First-principles data

| formula | system | method | remark | result |
|---|---|---|---|---|
| otherwise H-passivated (110) surface of Si | band of the antisymmetric Si-H stretch of SiH3 bonded to Si (one mode per cell) at the reacting site after the step Si2H6(g) → Si2H5* + H* (at two bonded surface atoms (bare Si and bare Si)), cell area 1.3 nm² | GGA-PBEsol | the product may have lower forms | ⟨d⟩ of the stretching bonds 1.498 Å |
| (101) surface of α-cristobalite SiO2 with 4.9 NH2 groups per nm² | band of the antisymmetric N-H stretch of weakly hydrogen-bonded NH2 bonded to Si (3 modes per cell) at the reacting site before the step N-H* + Hf(NEtMe)4 → N-Hf(NEtMe)3* + HNEtMe, cell area 1.6 nm² | r2SCAN+rVV10 | one of several forms of this termination | ⟨d⟩ of the stretching bonds 1.010 Å; Cartesian force constant of the bonded pair projected onto the bond axis 42.3 eV/Å² |
| β-Si3N4(0001) with 6.0 NH2 and 6.0 NH per nm² | band of the symmetric N-H stretch of weakly hydrogen-bonded NH2 bonded to Si (one mode per cell) at the reacting site after the step N-H* + SiH3(NiPr2) → N-SiH3* + HNiPr2, 1.5 nm² cell | rev-vdW-DF2 | the product may have lower forms | ⟨d⟩ of the stretching bonds 1.021 Å |